Calculated properties

Formula  Symmetry  Functional  Remark  Top optical phonon [cm-1]
Cd₂HgS₄Sn  I-42m, no. 121  PET-OMat-S (machine-learned potential)  without LO-TO splitting  253